Simulation summary

Rb2KHg3F12 (space group P-1)
functional: r2SCAN
ΔE_f: -1.91 eV atom⁻¹

Mo2SbO8 (space group C2/m)
functional: r2SCAN+U+rVV10
ΔE_f: -1.70 eV atom⁻¹

K2NpSnCl8 (space group P2/m)
functional: r2SCAN+rVV10
ΔE_f: -1.96 eV atom⁻¹

Ba2CeNpO6 (space group Fm-3m)
functional: r2SCAN
ΔE_f: -3.39 eV atom⁻¹

Nb2Mn3Ru (space group C2)
functional: r2SCAN
ΔE_f: -0.12 eV atom⁻¹

YCl (space group R-3m)
functional: r2SCAN+rVV10
ΔE_f: -1.83 eV atom⁻¹

YNb6Cl18 (space group R-3)
functional: r2SCAN+rVV10
ΔE_f: -1.80 eV atom⁻¹

Rb5UO6 (space group C2/m)
functional: r2SCAN
ΔE_f: -2.15 eV atom⁻¹

CrH2Br6 (space group C2/c)
functional: r2SCAN+U+rVV10
ΔE_f: -0.47 eV atom⁻¹

La2Sc2Si2N (space group I4/mmm)
functional: r2SCAN
ΔE_f: -1.21 eV atom⁻¹

half-Heusler DyNiSb
functional: revTPSS
ΔE_f: -0.92 eV atom⁻¹

Ca5Si2Bi2 (space group Cmce)
functional: r2SCAN+rVV10
ΔE_f: -0.76 eV atom⁻¹

Ba5Sn2Bi (space group I4/mcm)
functional: r2SCAN
ΔE_f: -0.91 eV atom⁻¹

Ti3AlC2 (space group P63/mmc)
functional: r2SCAN0
ΔE_f: -0.93 eV atom⁻¹

rock-salt TiN (space group Fm-3m)
functional: r2SCAN0
ΔE_f: -1.91 eV atom⁻¹
measured: formation enthalpy = -80 kcal/mol (298 K)

RbBi2 (space group Fd-3m)
functional: r2SCAN, corrected for spin-orbit coupling
ΔE_f: -0.39 eV atom⁻¹